a bilayer of H-WSeTe (Se-W-Te from the bottom) midway between AbA BaB and AbA CbC stacking (stacking sequence read from the bottom up, capital letters denote anions) was studied in optB86b-vdW (remark: not checked against measurements; sensitive to the choice of valence shells), where its stacking energy relative to AbA BaB equals 32.36 meV per unit cell and its van der Waals gap (distance between facing atomic planes) equals 3.474 Å.
Within r²SCAN+rVV10, a free-standing (110) film of 10 cation layers cut from zinc blende (F-43m) GaN (indexed on a 4.5 × 4.5 × 4.5 Å cell, 2×2 cell, with 3 H2O taken up on each face per 57 Å² cell) (remark: not checked against measurements) is found to have an effective coordination number (ECN) in cation layer 1 from the surface, top and bottom averaged of 4.0, an effective coordination number (ECN) in cation layer 2 from the surface, top and bottom averaged of 4.0, an effective coordination number (ECN) in cation layer 3 from the surface, top and bottom averaged of 4.0, an effective coordination number (ECN) in cation layer 4 from the surface, top and bottom averaged of 4.0 and an effective coordination number (ECN) in cation layer 5 from the surface, top and bottom averaged of 4.0.
Within HISS, a molybdenum-on-titanium substitution in antiferrodistortive O₃SrTi (total magnetization (μB): 2 for q = 0, 3 for q = -1) (remark: depends on the cell's size; may include a distortion of the host itself; such values missed their lab check) is found to have a vertical optical ionization energy, electron to the conduction band, initial charge state -1 of 1.61 eV and a vertical emission energy for radiative capture of a hole by the defect in charge state -1 of 2.45 eV.
Within optB88-vdW//rev-vdW-DF2, MoCl₅ on Al/Mo(110) at an Al precoverage of 14.3 atoms/nm² (supercell area of 1.12 nm²) (remark: the same calculation in rev-vdW-DF2 missed its lab check on clean surfaces; it may split as it lands) is found to have an adsorption energy (negative values indicate binding) of -4.25 eV.
Within LAK on r²SCAN geometries, an O atom (bonded to 2 Ga and 2 Zn; 3.89 Å from the defect) at interstitial H (charge -1; as a hydroxyl; nearest metals Ga at 2.4 Å, Ga at 2.6 Å, Zn at 2.7 Å, Ga at 2.8 Å and Ga at 2.8 Å) in a-Ga-Zn-O (cation ratio Ga:Zn = 1:1) (remark: such values missed their lab check; a learned potential made the glass; metals trap two of the electrons) is found to have an oxygen-17 quadrupolar coupling C_Q of 3.07 MHz.
Within r²SCAN, Zn₂SnO₄ (P₄₁₂₂):Hf_Zn 12.5%, 3.1×10²¹ cm⁻³ (neutral charge state, periodic dopant images, 6 O nearest neighbours, cell held at the pristine r2SCAN lattice, site symmetry 1) (remark: not checked against measurements; another form is close in energy, and other methods may prefer it) is found to have a ⟨d_NN⟩ around Hf of 2.094 Å, a distance from Hf to its closest neighboring atom of 1.974 Å, a max. Hf NN distance of 2.240 Å, a magnitude of the Hf off-centring from the lattice site of 0.08 Å, a mean bond distance between the atom to be replaced and its first neighbours in the perfect host crystal of 2.123 Å and an average relative change in lattice parameter for an unconstrained cell of 1.388 %.
Within transition-state theory on rev-vdW-DF2//r²SCAN+rVV10, the etch step (*O)3SiF + HF(g) + NH3(g) → (*O)2SiF2 + *OH + NH3(g) (HF breaking the Si-O back bond, with NH3 as the proton's relay) on a-SiO₂ with F at an areal density of 4.1 × 10¹⁴ cm⁻² (1.45 nm² slab cell, reaction at the Si with starting bonds of 1.56 Å to F and 1.61, 1.62 and 1.64 Å to O, of which the 1.64 Å one is cleaved) (remark: r2SCAN+rVV10 missed its lab check on barriers; one patch of a glass that a learned potential made; one site of one small amorphous model; the surface is metastable, as it has a lower form) is found to have a log10 of the rate constant in s⁻¹ for passage from the adsorbed state through the TS at 25 °C of 6.2, a log10 of the rate constant in s⁻¹ for passage from the adsorbed state through the TS at 250 °C of 9.2 and a log10 of the rate constant in s⁻¹ for passage from the adsorbed state through the TS at 600 °C of 10.8.
A Ga atom (bonded to 5 O; 2.82 Å from the defect) at interstitial H (charge +1; as a hydroxyl; nearest metals Ga at 2.4 Å, Ga at 2.6 Å, In at 2.7 Å, Ga at 2.8 Å and Ga at 3.0 Å) in amorphous In-Ga-Zn-O (In:Ga:Zn = 2:3:1) was studied in r²SCAN (remark: such values missed their lab check; a learned potential made the glass), where its quadrupole interaction constant C_Q of the ⁷¹Ga nucleus equals 10.5 MHz and its quadrupolar asymmetry parameter η_Q equals 0.64.
gaseous tBuCHO (name: 2,2-dimethylpropanal) was studied in G0W0@ωB97X-D3(BJ)//ωB97X-D3(BJ), where its electron binding energy of occupied level 1, numbered downward from the highest with degenerate levels taken together equals 10.0 eV, its electron binding energy of occupied level 2, numbered downward from the highest with degenerate levels taken together equals 12.2 eV, its electron binding energy of occupied level 3, numbered downward from the highest with degenerate levels taken together equals 13.4 eV, its electron binding energy of occupied level 4, numbered downward from the highest with degenerate levels taken together equals 13.5 eV, its electron binding energy of occupied level 5, numbered downward from the highest with degenerate levels taken together equals 14.0 eV and its electron binding energy of occupied level 6, numbered downward from the highest with degenerate levels taken together equals 14.5 eV.
Si-Si scission by OH⁻(aq) (Si model cluster: SiF₃-SiH₂F) (3 extra explicit H2O, [etchant] = 1 M, associative pathway) was studied in ωB97M-V/C-PCM//B3LYP-D4 (remark: this method missed its lab check), where its G(first intermediate, adduct) − G(separated reactants) at 25 °C equals -94.7 kJ mol⁻¹, its Gibbs free energy of TS2 (Si–Si bond cleavage) relative to the separated reactants at 25 °C equals -19.2 kJ mol⁻¹, its Gibbs free energy of the second intermediate (bond cleaved, new group on the central atom) relative to the separated reactants at 25 °C equals -34.3 kJ mol⁻¹, its ΔG(TS3, 2 H transfers) vs. separated reactants at 25 °C equals -29.4 kJ mol⁻¹ and its ΔG_PC relative to isolated reactants (T = 25 °C) equals -209.6 kJ mol⁻¹.
Within r²SCAN, a vacancy of O in alpha-SnO (P4/nmm) (net spin 0 μB at charge +2 and 1 μB at charge +1) (remark: one charge is never the lowest (negative U); such values missed their lab check) is found to have an E_rel (q = +2, from the q = +1 geometry) of 0.55 eV, a Huang–Rhys factor in charge state +2, starting from the geometry of charge state +1 of 27, a ħΩ (charge +2, +2/+1 configuration coordinate) of 16 meV and a ħΩ (charge +1, +2/+1 configuration coordinate) of 16 meV.
a missing oxygen atom near the interface of o-Hf₀.₅Zr₀.₅O₂(100) on a-Al₂O₃ (2.8 Å into the orthorhombic Hf₀.₅Zr₀.₅O₂ layer from interface 2, coordinated by 2 Hf plus 2 Zr) was studied in TASK (remark: one site in one model; the same calculation in HSE06 missed its lab check), where its Fermi energy, from the orthorhombic Hf₀.₅Zr₀.₅O₂ VBM, at which charge states +2 and +1 are equally stable equals 3.37 eV, its Fermi energy, from the orthorhombic Hf₀.₅Zr₀.₅O₂ VBM, at which charge states +1 and 0 are equally stable equals 3.56 eV, its Fermi energy, from the orthorhombic Hf₀.₅Zr₀.₅O₂ VBM, at which charge states 0 and -1 are equally stable equals 4.78 eV and its Fermi energy, from the orthorhombic Hf₀.₅Zr₀.₅O₂ VBM, at which charge states -1 and -2 are equally stable equals 5.08 eV.
One impact of a neutral 5 eV Cl atom on Br-terminated Si(100)-(2×1) (one Br per dimer atom) (at the instant of maximum force on the projectile, normal incidence onto a 0 K slab, aimed 0.1 Å from the highest Si, flight line 0.77 Å from Br (2.1 Å above the top) and 0.10 Å from Si (at the top)) was studied in RPBE on r²SCAN geometries (remark: not checked against measurements; one trajectory, not a mean), where its potential energy U, with U = 0 for the slab at rest and the projectile infinitely far away equals 3.08 eV.
A surface Ge atom (bonded to 3 Ge, and to Cl of the adsorbate; 0.6 Å below the adsorbate-free surface's top heavy atom; one of 2 alike) beside the adsorbed product of the step TiCl4 → TiCl3* + Cl* on clean Ge(100)-p(2×2) with buckled dimers (θ = 0.78 nm⁻²) was studied in r²SCAN+rVV10 (remark: the product may have lower forms), where its min. Ge-Ge bond distance equals 2.46 Å, its maximum bond distance r_max(Ge–Ge) equals 2.53 Å and its interatomic distance of the Ge-Cl bond (substrate to adsorbate) equals 2.19 Å.
An ordered monolayer of the thiol C6H6S (R-SH → RS* + ½ H2, R = phenyl) on pristine (111) facet of Al (molecular coverage 4.84 nm⁻², 2 per periodic cell) was studied in r²SCAN+rVV10 on rev-vdW-DF2 geometries (remark: this kind of calculation missed its lab check; such changes were mostly too negative; a thicker slab binds a little more weakly), where its ΔWF upon coating equals -0.91 eV.
a single Ni atom adsorbed at a close-packed step of Ir(100) was studied in RPBE (remark: functionals disagree on its spin), where its energy at the lower step edge relative to the terrace equals -0.243 eV.
Within r²SCAN, an ordered alloy formed by replacing 1 out of every 16 Cu atoms with Au in Cu (Fm3̄m, No. 225) (neutral Im-3m Cu₁₅Au cell, [110] uniaxial tensile loading, all other stresses relaxed to zero) is found to have a lateral strain normal to both the tensile axis and [001] at 10% elongation of 2.4 %.
Ru on Si's site in 4H-SiC (P63mc) (4H polytype, hexagonal (h) Si site, charge +1, 1 unpaired electron, no free-carrier scattering, 1e20 defects/cm³) was studied in HSE06 (partly with r²SCAN force constants) + T-matrix and Boltzmann transport (remark: the same calculation in r2SCAN missed its lab check on dopants that give free carriers; the defect's scattering is probably a little low; leaves out scattering by the defect's spin or reorientation; rough, as its electronic state depends on the k-points; the force constants are rough), where its phonon thermal conductivity normal to the c-axis at 300 K equals 182 W m⁻¹ K⁻¹ and its lattice contribution to the thermal conductivity in the c direction at 300 K equals 159 W m⁻¹ K⁻¹.
Within HSE06 on r²SCAN geometries, an O atom (bonded to 2 Ga and 1 Zn; 3.45 Å from the defect) at an O vacancy holding one H (charge +1; as H on metal; the missing O was bonded to 2 Ga and 1 Zn; nearest metals Ga at 1.8 Å, Ga at 2.2 Å, Zn at 2.4 Å, Ga at 2.9 Å and Ga at 3.1 Å) in amorphous Ga-Zn oxide (Ga:Zn = 5:1) (remark: such values missed their lab check; a learned potential made the glass) is found to have an oxygen-17 quadrupolar coupling C_Q of -5.57 MHz.
Within PBEsol, F migration by the interstitial mechanism in zinc-blende CdTe (F-43m) (path: the lowest for long-range travel, charge -1) (remark: not checked against measurements) is found to have an E_m of 0.80 eV, a volume of migration, defined as +∂E_m/∂p of -2.3 Å^3, a minimum ∂E_m/∂ε_biax over orientations, (001) plane, tensile strain positive of -26 meV/%, a strain derivative of the migration barrier for biaxial strain in the (001) plane (tensile positive), maximum over orientations of 19 meV/%, a minimum strain derivative of the migration barrier over orientations, uniaxial stress along [110] (tensile strain positive) of -39 meV/% and a highest change in migration barrier per unit tensile strain over all orientations, uniaxial stress along [110] of 13 meV/%.
gaseous InH2Ph (name: dihydrido(phenyl)indium) was studied in binary-encounter-Bethe (BEB) theory on Hartree-Fock orbitals with an ωB97M-V threshold (remark: this method missed its lab check), where its total electron-impact ionization cross section at the peak equals 17.3 Å².
aqueous Si-F bond hydrolysis in the halogen-etched Si model cluster Si(SiH₃)₃-F (cluster-continuum, 1 added explicit waters, pure H2O, direct pathway without adduct intermediate) was studied in r²SCAN-D4/SMD//B3LYP-D4 (remark: this method missed its lab check), where its Gibbs free energy barrier at 25 °C (largest rise from the reactants or any preceding minimum) equals 88.9 kJ mol⁻¹ and its log10 of the pseudo-first-order Eyring rate constant per bond in s⁻¹ at 25 °C in pure water equals -2.8.
An oxygen-on-phosphorus substitution complexed with an oxygen-on-phosphorus substitution in GaP (charge state +2, C_2v symmetry) was studied in PBEsol at r²SCAN's lattice, where its O–Ga separation averaged over 3 neighbours of the defect's other oxygen atom (64-site supercell, single-k-point sampling) equals 2.015 Å and its ⟨d(O–Ga)⟩ over 3 Ga neighbors of one of the two O in the defect (64-site cell, single k-point) equals 2.010 Å.
Within r²SCAN, an O atom (bonded to 4 In; 3.31 Å from the defect) at interstitial H (charge -1; as a hydroxyl; nearest metals Ga at 2.4 Å, In at 2.5 Å, In at 2.6 Å, In at 2.6 Å and In at 2.9 Å) in a-In-Ga-O (cation ratio In:Ga = 2:1) (remark: such values missed their lab check; a learned potential made the glass; it may ionize in a larger cell; metals trap two of the electrons, and in HSE06 such forms are almost never as stable as charge +1; the sign means little, as η is near 1) is found to have an oxygen-17 quadrupolar coupling C_Q of 2.91 MHz and a quadrupolar asymmetry parameter η_Q of 0.98.